According to SOGGA, a (10-10)-oriented surface of trigonal CoRh (P-3m1) (9.0 Å thick film) has a net magnetic moment of 0.90 μB per atom.
According to HSE06+D3(BJ), orthorhombic SiTe (Cmc2₁) has a theoretical band gap of 1.15 eV. Measurements on SiTe (amorphous) find an optical gap of 1.24 eV (mobility edge to mobility edge transition, pump-probe reflectivity).
According to HSE06 hybrid DFT, a (100)-oriented surface of monoclinic Sn₂Ga₂In₃ (C2/m) (10.2 Å thick film) (remark: doubtful: it includes the strain energy of another functional's geometry) has a surface energy of 0.45 J/m².
At the DFT-LDA level, a (110)-oriented surface of orthorhombic AuScBaTe₃ (Cmcm) (4.2 Å thick film) (remark: doubtful: it includes the strain energy of another functional's geometry) shows a surface energy of 0.68 J/m².
According to r²SCAN-L, hexagonal CuSrAs (P-6m2) has a density of states within about 0.2 eV of the Fermi level of 0.206 states/eV per atom and a mean Fermi velocity of 3.257 10⁵ m/s.
At the PET-OMat-S (machine-learned potential) level, a neutral calcium-site vacancy in tetragonal Rh₂LaCa (P4/mmm) (pure-element reservoirs, 32-atom supercell) shows a formation energy of 2.57 eV.
At the r2SCAN meta-GGA level, tetragonal NiRuW₂ (P4/mmm) shows a density of states within about 0.4 eV of the Fermi level of 0.557 states/eV per atom.
At the PET-OMat-S (machine-learned potential) level, orthorhombic Al₃PtRu₂ (Cmmm) shows a bulk modulus of 195 GPa.
At the r2SCAN meta-GGA level, Al5As4Sb (Imm2) shows a shear modulus (Hill average) of 42.12 GPa, a Young's modulus (Hill average) of 105.6 GPa, a Poisson's ratio (Hill average) of 0.253, a Vickers hardness (empirical estimate) of 6.360 GPa, a longitudinal speed of sound in a polycrystal of 5.763 km/s and a transverse speed of sound in a polycrystal of 3.314 km/s.
At the MACE-MPA-0+D3(BJ) (machine-learned potential) level, tetragonal InAuTe₂ (I-42m) shows a shear modulus (Hill average) of 11.10 GPa, a Young's modulus (Hill average) of 29.59 GPa, an elastic constant C11 of 40.56 GPa, an elastic constant C12 of 31.05 GPa, an elastic constant C13 of 19.85 GPa and an elastic constant C33 of 43.43 GPa.
At the MEAM (force field) level, rhombohedral Ni₃Co₂ (R-3m) shows a bulk modulus of 215 GPa.
According to MEAM (force field), a (110)-oriented surface of tetragonal Al₃NiCo₂ (P4/mmm) (8.0 Å thick film) has a surface energy of 1.57 J/m².
According to r²SCAN+SOC, triclinic Rh₃PtRu₈ (P-1) (pair in the middle configuration) has a density of states within about 0.4 eV of the Fermi level of 0.982 states/eV per atom.
At the HSE06 hybrid DFT level, tellurium-site antimony in rhombohedral Sc₂GeTe (R3m) (1 in every 7 substituted) shows a density of states within about 0.4 eV of the Fermi level of 0.194 states/eV per atom.
At the rVV10 level, zirconium-site antimony in monoclinic ordered Zr₀.₅Ti₀.₅Se₂ (P2/m) (1 in every 4 substituted) shows a density of states within about 0.4 eV of the Fermi level of 0.305 states/eV per atom.
According to r²SCAN+D3(BJ), a nanosheet of monoclinic Sn₃O₄ (P2₁/c) (1 ML) has a mean electron effective mass of 0.73 electron masses.